Simulation summary

HSE predicts that C7H14BrNO in P-1 has a calculated direct band gap of 5.26 eV, a calculated E_gap with SO coupling of 5.08 eV and a calculated spin-orbit-corrected direct band-gap energy of 5.16 eV. r²SCAN predicts that Ca4Zn2In in R-3m has a zinc 3d occupation number per atom of 10, a centroid of the occupied Zn 3d PDOS (E_F = 0) of -7.38 eV, an indium 5s occupation number per atom of 1.7, a centroid of the occupied In 5s PDOS (E_F = 0) of -5.37 eV, an indium 5p occupation number per atom of 3.7 and a centroid of the occupied In 5p PDOS (E_F = 0) of -1.53 eV. r2SCAN+rVV10 predicts that Cl6 Ir1 Tl1 in R-3m has a thallium 6s occupation number per atom of 1.2, an occupied Tl 6s band center relative to the valence band maximum of -5.71 eV, a thallium 6p occupation number per atom of 1.2, an iridium 5d occupation number per atom of 7.3, an occupied Ir 5d band center relative to the valence band maximum of -2.44 eV and a chlorine 3p occupation number per atom of 5.3. r²SCAN predicts that SrGa2Al2 in I4/mmm has an imaginary part of the interband dielectric function at 3 eV of 24 and an imaginary part of the interband dielectric function at 5 eV of 4.3.